## adsorbate-free W(110) surface, ordered monolayer of the carboxylic acid C12H25NO2 (R-COOH → RCOO* + ½ H2, R = 11-aminoundecyl), 4.04 × 10¹⁴ molecules/cm², 2 per cell
rev-vdW-DF2 results
remark: this kind of calculation missed its lab check; such changes were mostly too negative; a carboxylate has bent over, and binds through its carbon too
ΔΦ: -2.22 eV

## adsorbate-free Ti(0001) surface, ordered monolayer of the thiol C12H26S (R-SH → RS* + ½ H2, R = dodecyl), 4.49 × 10¹⁴ molecules/cm², 1 per cell
r2SCAN+rVV10 on rev-vdW-DF2 geometries results
remark: this kind of calculation missed its lab check; r2SCAN+rVV10's magnetism here may be an artefact; such changes were mostly too negative; without spin, though the layer may be magnetic
ΔΦ: -2.17 eV

## (-111) face of bare monoclinic ZrO2, ordered monolayer of the carboxylic acid C13H10O2 (R-COOH → RCOO* + H*, R = biphenyl-4-yl, H* on a surface anion), 2.25 × 10¹⁴ molecules/cm², 1 per cell
rev-vdW-DF2 results
remark: this kind of calculation missed its lab check; such changes were mostly too negative
work function change upon coating (vacuum level shift, no band bending): -1.11 eV

## adsorbate-free Rh(111) surface, ordered monolayer of C6H6O (R-OH → RO* + ½ H2, R = phenyl), 4.02 × 10¹⁴ molecules/cm², 2 per cell
optB88-vdW on rev-vdW-DF2 geometries results
remark: this kind of calculation missed its lab check; such changes were mostly too negative; noisy by about 0.05 eV; a ring has leant over, and binds through its carbons
ΔΦ: -0.84 eV

## bare rutile SnO2(110), ordered monolayer of the alcohol C18H38O (R-OH → RO* + H*, R = octadecyl, H* on a surface anion), 3.11 × 10¹⁴ molecules/cm², 2 per cell
BEEF-vdW on rev-vdW-DF2 geometries results
remark: this kind of calculation missed its lab check; sensitive to the slab's thickness; such changes were mostly too negative
work function change upon coating (vacuum level shift, no band bending): -1.15 eV

## bare Mo2N(001) in its β phase, ordered monolayer of the carboxylic acid C13H26O2 (R-COOH → RCOO* + ½ H2, R = dodecyl), 5.54 × 10¹⁴ molecules/cm², 1 per cell
rev-vdW-DF2 results
remark: this kind of calculation missed its lab check; r2SCAN+rVV10's magnetism here may be an artefact; such changes were mostly too negative
ΔΦ: -1.02 eV

## adsorbate-free Ni(111) surface, ordered monolayer of the alkyne C8H6 (R-C≡CH → RCC* + ½ H2, R = phenyl), 3.21 × 10¹⁴ molecules/cm², 1 per cell
rev-vdW-DF2 results
remark: this kind of calculation missed its lab check; such changes were mostly too negative
ΔΦ: -1.24 eV

## adsorbate-free Al(111) surface, ordered monolayer of the thiol C11H24OS (R-SH → RS* + ½ H2, R = 11-hydroxyundecyl), 3.63 × 10¹⁴ molecules/cm², 1 per cell
r2SCAN+rVV10 on rev-vdW-DF2 geometries results
remark: this kind of calculation missed its lab check; such changes were mostly too negative; a thicker slab binds a little more weakly
ΔΦ: -1.36 eV

## unmodified TiC (100) surface, ordered monolayer of the phosphonic acid C4H11O3P (R-PO(OH)2 → RPO3H* + ½ H2, R = butyl), 3.57 × 10¹⁴ molecules/cm², 1 per cell
BEEF-vdW on rev-vdW-DF2 geometries results
remark: this kind of calculation missed its lab check; such changes were mostly too negative
ΔΦ: -0.05 eV

## unmodified RuAl (110) surface, ordered monolayer of the sulfonic acid C4H10O3S (R-SO3H → RSO3* + ½ H2, R = butyl), 3.19 × 10¹⁴ molecules/cm², 2 per cell
rev-vdW-DF2 results
remark: this kind of calculation missed its lab check; r2SCAN+rVV10's magnetism here may be an artefact; such changes were mostly too negative
ΔΦ: -2.04 eV

## bare rutile TiO2(110), ordered monolayer of the amine C4H11N (R-NH2 → RNH2*, R = butyl), 3.49 × 10¹⁴ molecules/cm², 2 per cell
r2SCAN+rVV10 on rev-vdW-DF2 geometries results
remark: this kind of calculation missed its lab check; sensitive to the slab's thickness; such changes were mostly too negative
work function change upon coating (vacuum level shift, no band bending): -2.10 eV

## bare tetragonal SrTiO3(001), TiO2-ended, ordered monolayer of the carboxylic acid C13H26O2 (R-COOH → RCOO* + H*, R = dodecyl, H* on a surface anion), 3.3 molecules per nm², 1 per cell
optB88-vdW on rev-vdW-DF2 geometries results
remark: this kind of calculation missed its lab check; such changes were mostly too negative
work function change upon coating (vacuum level shift, no band bending): -0.94 eV

## bare AlN(10-10), ordered monolayer of the carboxylic acid C7H5F9O2 (R-COOH → RCOO* + H*, R = 1H,1H,2H,2H-perfluorohexyl, H* on a surface anion), 2.59 molecules per nm², 2 per cell
BEEF-vdW on rev-vdW-DF2 geometries results
remark: this kind of calculation missed its lab check; such changes were mostly too negative
work function change upon coating (vacuum level shift, no band bending): -0.04 eV

## hydroxylated α-Al2O3(0001) surface with 15.3 bridging OH groups per nm², ordered monolayer of the silanetriol C11H27NO3Si (O-H* + R-Si(OH)3 → O-Si(OH)2R* + H2O, R = 11-aminoundecyl), 3.41 × 10¹⁴ molecules/cm², 2 per cell
r2SCAN+rVV10 on rev-vdW-DF2 geometries results
remark: this kind of calculation missed its lab check; such changes were mostly too negative; the silanes aren't cross-linked
work function change upon coating (vacuum level shift, no band bending): 1.05 eV

## bare Ga2O3(010) in its β phase, ordered monolayer of the thiol C4H10S (R-SH → RS* + H*, R = butyl, H* on a surface anion), 4.37 × 10¹⁴ molecules/cm², 3 per cell
r2SCAN+rVV10 on rev-vdW-DF2 geometries results
remark: this kind of calculation missed its lab check; such changes were mostly too negative
work function change upon coating (vacuum level shift, no band bending): -1.44 eV

## bare Ta(110), ordered monolayer of the phosphonic acid C7H9O3P (R-PO(OH)2 → RPO3H* + ½ H2, R = benzyl), 5.21 molecules per nm², 2 per cell
optB88-vdW on rev-vdW-DF2 geometries results
remark: this kind of calculation missed its lab check; such changes were mostly too negative; noisy by about 0.05 eV
ΔΦ: -2.52 eV

## unmodified GaN (10-10) surface, ordered monolayer of the thiol C10H5F17S (R-SH → RS* + H*, R = 1H,1H,2H,2H-perfluorodecyl, H* on a surface anion), 2.03 × 10¹⁴ molecules/cm², 1 per cell
BEEF-vdW on rev-vdW-DF2 geometries results
remark: this kind of calculation missed its lab check; such changes were mostly too negative
work function change upon coating (vacuum level shift, no band bending): 0.23 eV

## α-quartz SiO2(10-10) with 7.6 vicinal silanols per nm², ordered monolayer of the aminosilane C10H17NSi (O-H* + R-SiMe2(NMe2) → O-SiMe2R* + HNMe2, R = phenyl), 2.55 × 10¹⁴ molecules/cm², 2 per cell
r2SCAN+rVV10 on rev-vdW-DF2 geometries results
remark: this kind of calculation missed its lab check; such changes were mostly too negative
work function change upon coating (vacuum level shift, no band bending): -1.14 eV

## clean wz-ZnO(10-10) surface, ordered monolayer of the carboxylic acid C12H22O2 (R-COOH → RCOO* + H*, R = undec-10-enyl, H* on a surface anion), 4.47 × 10¹⁴ molecules/cm², 3 per cell
rev-vdW-DF2 results
remark: this kind of calculation missed its lab check; such changes were mostly too negative
work function change upon coating (vacuum level shift, no band bending): -0.34 eV

## unmodified MgO (100) surface, ordered monolayer of the alcohol C8H18O (R-OH → RO* + H*, R = octyl, H* on a surface anion), 3.25 × 10¹⁴ molecules/cm², 2 per cell
r2SCAN+rVV10 on rev-vdW-DF2 geometries results
remark: this kind of calculation missed its lab check; such changes were mostly too negative; protons moved, so the layer isn't quite the equation's product
work function change upon coating (vacuum level shift, no band bending): -0.06 eV

## adsorbate-free Pt(111) surface, ordered monolayer of the carboxylic acid C19H38O2 (R-COOH → RCOO* + ½ H2, R = octadecyl), 5 × 10¹⁴ molecules/cm², 1 per cell
BEEF-vdW on rev-vdW-DF2 geometries results
remark: this kind of calculation missed its lab check; such changes were mostly too negative
ΔΦ: -2.00 eV

## adsorbate-free Ir(111) surface, ordered monolayer of the carboxylic acid C7H5F9O2 (R-COOH → RCOO* + ½ H2, R = 1H,1H,2H,2H-perfluorohexyl), 2.24 × 10¹⁴ molecules/cm², 1 per cell
BEEF-vdW on rev-vdW-DF2 geometries results
remark: this kind of calculation missed its lab check; such changes were mostly too negative
ΔΦ: -0.96 eV

## bare Au(111), ordered monolayer of the thiol C11H24OS (R-SH → RS* + ½ H2, R = 11-hydroxyundecyl), 5.49 molecules per nm², 2 per cell
optB88-vdW on rev-vdW-DF2 geometries results
remark: this kind of calculation missed its lab check; without the metal adatoms that real thiolates bind; such changes were mostly too negative; noisy by about 0.05 eV; without the herringbone reconstruction
ΔΦ: -0.84 eV

## unmodified TiN (100) surface, ordered monolayer of the thiol C11H22S (R-SH → RS* + ½ H2, R = undec-10-enyl), 4.48 × 10¹⁴ molecules/cm², 2 per cell
rev-vdW-DF2 results
remark: this kind of calculation missed its lab check; such changes were mostly too negative
ΔΦ: 1.48 eV

## unmodified ZrN (100) surface, ordered monolayer of the carboxylic acid C11H5F17O2 (R-COOH → RCOO* + ½ H2, R = 1H,1H,2H,2H-perfluorodecyl), 3.82 × 10¹⁴ molecules/cm², 2 per cell
optB88-vdW on rev-vdW-DF2 geometries results
remark: this kind of calculation missed its lab check; such changes were mostly too negative; noisy by about 0.05 eV
ΔΦ: 2.18 eV

## adsorbate-free Nb(110) surface, ordered monolayer of the thiol C12H26S (R-SH → RS* + ½ H2, R = dodecyl), 4.34 × 10¹⁴ molecules/cm², 1 per cell
rev-vdW-DF2 results
remark: this kind of calculation missed its lab check; such changes were mostly too negative
ΔΦ: -2.13 eV

## unmodified NiAl (110) surface, ordered monolayer of the phosphonic acid C10H6F17O3P (R-PO(OH)2 → RPO3* + H2, R = 1H,1H,2H,2H-perfluorodecyl), 3.46 × 10¹⁴ molecules/cm², 2 per cell
optB88-vdW on rev-vdW-DF2 geometries results
remark: this kind of calculation missed its lab check; such changes were mostly too negative; noisy by about 0.05 eV
ΔΦ: 0.22 eV

## adsorbate-free Mo(110) surface, ordered monolayer of the carboxylic acid C7H5F9O2 (R-COOH → RCOO* + ½ H2, R = 1H,1H,2H,2H-perfluorohexyl), 2.38 × 10¹⁴ molecules/cm², 1 per cell
BEEF-vdW on rev-vdW-DF2 geometries results
remark: this kind of calculation missed its lab check; such changes were mostly too negative; a carboxylate has bent over, and binds through its carbon too
ΔΦ: 0.56 eV

## unmodified RuO2 (110) surface, ordered monolayer of the thiol C18H38S (R-SH → RS* + H*, R = octadecyl, H* on a surface anion), 5.1 × 10¹⁴ molecules/cm², 2 per cell
BEEF-vdW on rev-vdW-DF2 geometries results
remark: this kind of calculation missed its lab check; r2SCAN+rVV10's magnetism here may be an artefact; such changes were mostly too negative; without spin, though the layer may be magnetic
ΔΦ: -2.00 eV

## bare CoSi2(111), ending in a Si-Co-Si trilayer, ordered monolayer of the amine C4H11N (R-NH2 → RNH2*, R = butyl), 5.47 × 10¹⁴ molecules/cm², 2 per cell
r2SCAN+rVV10 on rev-vdW-DF2 geometries results
remark: this kind of calculation missed its lab check; such changes were mostly too negative; not every molecule is bonded to the surface
ΔΦ: -2.88 eV

## (001) face of bare monoclinic HfO2, ordered monolayer of the carboxylic acid C12H24O3 (R-COOH → RCOO* + H*, R = 11-hydroxyundecyl, H* on a surface anion), 3.79 × 10¹⁴ molecules/cm², 1 per cell
r2SCAN+rVV10 on rev-vdW-DF2 geometries results
remark: this kind of calculation missed its lab check; such changes were mostly too negative; the surface may rebuild to a lower form; includes a rearrangement of the surface
work function change upon coating (vacuum level shift, no band bending): -1.87 eV

## adsorbate-free Re(0001) surface, ordered monolayer of the phosphonic acid C4H11O3P (R-PO(OH)2 → RPO3H* + ½ H2, R = butyl), 3.81 × 10¹⁴ molecules/cm², 1 per cell
optB88-vdW on rev-vdW-DF2 geometries results
remark: this kind of calculation missed its lab check; such changes were mostly too negative; noisy by about 0.05 eV
ΔΦ: -2.47 eV